Rh(η4-C4H6)Cp/purge/NH3/purge sequence for thermal ALD of Rh on Rh(211), doses: 10 Pa for 2 s then 100 Pa for 10 s, with 5 s purges by a mean-field microkinetic model on r2SCAN+rVV10//rev-vdW-DF2 (worse than guessing on published processes) (remark: this model missed its lab check; every site acts as a step edge in the model; the precursor already loosens a ligand as it lands; the model has no sink for the precursor's carbon, so any that stays limits growth; the slab's lower magnetic state isn't used; no growth of Rh, with solid C favoured; that may be false, as this functional puts deposition too far uphill) => net per-cycle Rh growth at 100 °C 0.00 atoms/nm², net per-cycle Rh growth at 200 °C 0.00 atoms/nm², net per-cycle Rh growth at 300 °C 0.00 atoms/nm²